First-principles data

GaAlNP (P3m1), -2% biaxial strain in the (0001) plane by GGA-PBEsol → lowest optical phonon at the zone centre (negative if imaginary) 116.0 cm⁻¹
C$_3$NbV$_2$ (P$\bar{3}$m1) by MACE-MPA-0 (machine-learned potential) → lowest optical phonon at the zone centre (negative if imaginary) 153.6 cm⁻¹
BrHfN, freestanding sheet by GGA-PBEsol → lowest optical phonon at the zone centre (negative if imaginary) 47.92 cm⁻¹
zinc-blende GeSi (F$\bar{4}$3m), ε$_{biax}$ = +1.6% in the (110) plane, all other strains zero by GFN1-xTB (tight binding) → lowest optical phonon at the zone centre (negative if imaginary) 307.7 cm⁻¹
CdZnS2 (P-4m2), on the lattice of CdZnSe2 by Stillinger-Weber (force field) → lowest optical phonon at the zone centre (negative if imaginary) 137.4 cm⁻¹
AsFeS (P2$_1$/c), (100)-plane biaxial strain: -4.5% by GGA-PBE (remark: doubtful) → lowest optical phonon at the zone centre (negative if imaginary) 142.0 cm⁻¹, mean electronic relative permittivity 23.62, long-wavelength refractive index (mean over directions) 4.861
GeSb2S2Te2 (R3m), +2% biaxial strain in the (0001) plane by LDA → lowest optical phonon at the zone centre (negative if imaginary) 42.20 cm⁻¹
HfSe$_2$, freestanding sheet, uniaxial strain of +1.6% in the sheet plane, transverse to the shortest primitive vector by GGA-PBE → lowest optical phonon at the zone centre (negative if imaginary) 90.01 cm⁻¹
Hf2Ag (I4/mmm) by GGA-PBEsol → lowest optical phonon at the zone centre (negative if imaginary) 108.8 cm⁻¹
C (Fd$\bar{3}$m), (111)-plane biaxial strain: +0.5% by PET-OMat-S (machine-learned potential) → lowest optical phonon at the zone centre (negative if imaginary) 1232 cm⁻¹
ReSSe (R3m) by LDA → lowest optical phonon at the zone centre (negative if imaginary) 149.8 cm⁻¹
ZnSnO3 (R32), at 5 GPa by GGA-PBEsol → lowest optical phonon at the zone centre (negative if imaginary) 109.0 cm⁻¹, mean electronic relative permittivity 4.754, long-wavelength refractive index (mean over directions) 2.180
rhombohedral Sb (R$\bar{3}$m) by GGA-PBE → lowest optical phonon at the zone centre (negative if imaginary) 104.4 cm⁻¹
MoO$_{12}$W$_3$ (Pmm2) by MACE-MPA-0 (machine-learned potential) → lowest optical phonon at the zone centre (negative if imaginary) -84.12 cm⁻¹
MoSe$_4$W, freestanding sheet by GGA-PBE → lowest optical phonon at the zone centre (negative if imaginary) 100.3 cm⁻¹
MnO$_3$Ti (Imma) by CHGNet 0.3.0 (machine-learned potential) (remark: not the ground state) → lowest optical phonon at the zone centre (negative if imaginary) -86.16 cm⁻¹
FMg$_2$ScSe$_3$ (P$\bar{6}$m2), (0001)-plane biaxial strain: -3% by GGA-PBEsol → lowest optical phonon at the zone centre (negative if imaginary) 93.32 cm⁻¹
HgPt$_3$ (Pm$\bar{3}$m), (111)-plane biaxial strain: +1.6% by r²SCAN → lowest optical phonon at the zone centre (negative if imaginary) 87.20 cm⁻¹
LuO$_4$Ta (Pnc2) by SevenNet-l3i5 (machine-learned potential) → lowest optical phonon at the zone centre (negative if imaginary) 94.44 cm⁻¹
CuI-V, uniaxial strain ∥ [110]: +2% by LDA → lowest optical phonon at the zone centre (negative if imaginary) 35.49 cm⁻¹
TaWAs2 (Pmm2) by r²SCAN → lowest optical phonon at the zone centre (negative if imaginary) 77.66 cm⁻¹
δ-H$_2$Y by GGA-PBEsol → lowest optical phonon at the zone centre (negative if imaginary) 947.5 cm⁻¹
GeSi$_5$ (I$\bar{4}$m2) by GGA-PBEsol → lowest optical phonon at the zone centre (negative if imaginary) 108.1 cm⁻¹
BiCuLi$_2$ (Fm$\bar{3}$m) by GGA-PBE → lowest optical phonon at the zone centre (negative if imaginary) 65.17 cm⁻¹
Hf$_4$Si$_5$Ti$_4$ (Cmmm) by MACE-MPA-0 (machine-learned potential) (remark: doubtful: it relaxed to a cell whose proportions differ from the given one's by over 8%) → lowest optical phonon at the zone centre (negative if imaginary) -55.16 cm⁻¹
AlW (P$\bar{6}$m2), lattice parameters set to TiAl values by PET-OMat-S (machine-learned potential) → lowest optical phonon at the zone centre (negative if imaginary) 188.1 cm⁻¹
GeSi3 (P3m1), +2% biaxial strain in the (10-10) plane, other dimensions held by LDA → lowest optical phonon at the zone centre (negative if imaginary) 90.04 cm⁻¹
Al$_2$CuNi (P4/mmm), (001)-plane biaxial strain: -1% by MACE-MPA-0 (machine-learned potential) → lowest optical phonon at the zone centre (negative if imaginary) 133.0 cm⁻¹
cubic BaO$_3$Zr (Pm$\bar{3}$m), (111)-plane biaxial strain: +1% by GGA-PBE → lowest optical phonon at the zone centre (negative if imaginary) 75.34 cm⁻¹
MgAl2As2 (R-3m) by GGA-PBE → lowest optical phonon at the zone centre (negative if imaginary) 81.04 cm⁻¹
ZrS2, sheet by LDA → lowest optical phonon at the zone centre (negative if imaginary) 161.4 cm⁻¹
Ga4TeSeS2 (P3m1) by PBE+D3 → lowest optical phonon at the zone centre (negative if imaginary) 22.87 cm⁻¹